Computed values

Crystal, Space group, System, Functional, "Calculated E_g,surf [eV]"
Zn3BeO4 (110) surface, Pmn21, terminated by BeO over ZnO, DFT-r2SCAN, 2.22
ScAlTeO6, P-31c, "(10-12) surface, ending in 2 O over 2 O and AlTe", DFT-r2SCAN, 2.26